DFT results

We ran ωB97X-D3(BJ) on the gas-phase association complex of Al(CH3)3 and SiF(OH)(OSiH3)2 preceding formation of Al(OSiF(OSiH3)2)(CH3)2 with loss of CH4 (singlet; second reactant: a molecular model of a silanol beside a fluoride; surface modeled: silica) and found that its Al-C distance (bond that the reaction breaks) is 1.97 Å, its Al-C Mayer bond order (bond that the reaction breaks) is 1.04, its H-O distance (bond that the reaction breaks) is 0.97 Å, its H-O Mayer bond order (bond that the reaction breaks) is 0.89, its Al-O distance (bond that the reaction forms) is 2.04 Å and its Al-O Mayer bond order (bond that the reaction forms) is 0.39.
When gaseous AlMe2F⁻ (doublet, anion of: fluorodimethylaluminium) is calculated with ωB97X-D3(BJ) (remark: the ion is at best metastable), the Al-C distance (center to ligand) is 2.008 Å, the Al-F distance is 1.725 Å, the C-Al-C angle is 112 degrees and the C-Al-F angle is 109 degrees.
When the transition state of the gas-phase ligand exchange Rh(cod)Cp + Al(CH3)3 → Rh(CH3)(cod) + Al(CH3)2Cp (singlet path, step 1 of 2; cod: 1,5-cyclooctadiene) is calculated with ωB97X-D3(BJ), the Al-C distance (bond that the reaction forms) is 2.40 Å and the Al-C Mayer bond order (bond that the reaction forms) is 0.39.
When the transition state of the gas-phase ligand exchange Ni(CH2CHCH2)Cp + AlH3 → NiH(CH2CHCH2) + AlH2Cp (singlet pathway, elementary step 1 of 2) is calculated with ωB97X-D3(BJ), the Al-C distance (bond that the reaction forms) is 2.20 Å and the Al-C Mayer bond order (bond that the reaction forms) is 0.52.
We ran ωB97X-D3(BJ) on the TS of the silylation Al(CH3)2Cl(g) + Si2H6(g) → Al(SiH3)(CH3)Cl(g) + SiH3CH3(g) (S = 0 pathway) and found that its Al-C distance (breaking bond) is 2.08 Å, its Al-C Mayer bond order (breaking bond) is 0.60, its Si-Si distance (breaking bond) is 2.65 Å, its Si-Si Mayer bond order (breaking bond) is 0.55, its Al-Si distance (forming bond) is 2.50 Å and its Al-Si Mayer bond order (forming bond) is 0.48.
We ran ωB97X-D3(BJ) on gaseous AlMe2(SMe) (name: (methanethiolato)dimethylaluminium) and found that its Al-C distance (center to ligand) is 1.946 Å, its Al-S distance is 2.178 Å, its C-Al-C angle is 125 degrees, its smallest C-Al-S angle is 117 degrees and its largest C-Al-S angle is 118 degrees.
When an intermediate of the gas-phase ligand exchange Mo(CH2CHCH2)Cp(CO)2 + AlH3 → MoH(CH2CHCH2)(CO)2 + AlH2Cp (singlet, both breaking and forming bonds present) is calculated with ωB97X-D3(BJ), the Al-C distance (bond that the reaction forms) is 2.04 Å and the Al-C Mayer bond order (bond that the reaction forms) is 1.05.
We ran ωB97X-D3(BJ) on an intermediate of the gas-phase ligand exchange Al(CH3CH(CH3)O)(CH3)2 + AlH3 → AlH(CH3CH(CH3)O)(CH3) + AlH2(CH3) (singlet, both breaking and forming bonds present) and found that its Al-C distance (bond that the reaction forms) is 2.11 Å and its Al-C Mayer bond order (bond that the reaction forms) is 0.64.
We ran ωB97X-D3(BJ) on the transition state for Al(CH3)3 + HOSiH2OSiH2OH → Al(OSiH2OSiH2OH)(CH3)2 + CH4 in the gas phase (singlet path; second reactant: a molecular model of a pair of neighbouring silanols; surface modeled: silica) and found that its Al-C distance (breaking bond) is 2.11 Å, its Al-C Mayer bond order (breaking bond) is 0.75, its H-O distance (breaking bond) is 1.10 Å, its H-O Mayer bond order (breaking bond) is 0.56, its Al-O distance (forming bond) is 1.96 Å and its Al-O Mayer bond order (forming bond) is 0.48.
When the gas-phase reaction Al(CH3)3 + SiF(OH)(OSiH3)2 → Al(OSiF(OSiH3)2)(CH3)2 + CH4 (second reactant: a molecular model of a silanol beside a fluoride; surface modeled: silica) is calculated with ωB97X-D3(BJ), the Al-C distance (reacting bond in the first reactant) is 1.96 Å, the Al-C Mayer bond order (reacting bond in the first reactant) is 1.05, the Hirshfeld charge on the Al in the first reactant is 0.59 e, the H-O distance (reacting bond in the second reactant) is 0.96 Å and the H-O Mayer bond order (reacting bond in the second reactant) is 0.93.
We ran PBE0-D3(BJ) on gaseous AlMeCl2(AsH3) and found that its Al-C distance (centre to ligand) is 1.938 Å, its Al-Cl distance (centre to ligand) is 2.125 Å, its Al-As distance (centre to ligand) is 2.631 Å, its intrinsic atomic orbital charge on the central Al is 0.91 e and its Bader charge on the central Al is 2.35 e.
When the gas-phase ligand exchange Al(CH3CH(CH3)O)(CH3)2 + Zn(C2H5)2 → Al(C2H5)(CH3)2 + Zn(CH3CH(CH3)O)(C2H5) is calculated with ωB97X-D3(BJ), the Al-C distance (new bond in the first product) is 1.96 Å, the Al-C Mayer bond order (new bond in the first product) is 1.01, the Hirshfeld charge on the Al in the first product is 0.58 e, the Zn-O distance (new bond in the second product) is 1.78 Å, the Zn-O Mayer bond order (new bond in the second product) is 0.89 and the Hirshfeld charge on the Zn in the second product is 0.53 e.
We ran ωB97X-D3(BJ) on the reactant complex of the gas-phase ligand exchange Rh(C2H4)2Cp + AlCl3 → Rh(C2H4)2Cl + AlCpCl2 (singlet) and found that its Al-C distance (bond that the reaction forms) is 2.92 Å and its Al-C Mayer bond order (bond that the reaction forms) is 0.04.
We ran ωB97X-D3(BJ) on the transition state of the gas-phase ligand exchange Pt(MeCp)(CH3)3 + Al(CH3)2Cl → Pt(MeCp)(CH3)2Cl + Al(CH3)3 (singlet pathway, elementary step 1 of 2) and found that its Al-C distance (bond that the reaction forms) is 2.34 Å and its Al-C Mayer bond order (bond that the reaction forms) is 0.35.
When an intermediate formed when Al(CH3)3 undergoes gas-phase ligand exchange with AlI3 to yield Al(CH3)2I and Al(CH3)I2 (singlet, both breaking and forming bonds present) is calculated with ωB97X-D3(BJ), the Al-C distance (bond that the reaction forms) is 2.05 Å and the Al-C Mayer bond order (bond that the reaction forms) is 0.78.
When the gas-phase reaction Al(CH3)3 + SiH(OSiH3)3 → AlH(CH3)2 + Si(CH3)(OSiH3)3 (second reactant: a molecular model of a hydride; surface modeled: silica) is calculated with ωB97X-D3(BJ), the Al-C distance (reacting bond in the first reactant) is 1.96 Å, the Al-C Mayer bond order (reacting bond in the first reactant) is 1.05, the Hirshfeld charge on the Al in the first reactant is 0.59 e, the Si-H distance (reacting bond in the second reactant) is 1.47 Å, the Si-H Mayer bond order (reacting bond in the second reactant) is 0.97 and the Hirshfeld charge on the Si at the reaction site in the second reactant is 0.56 e.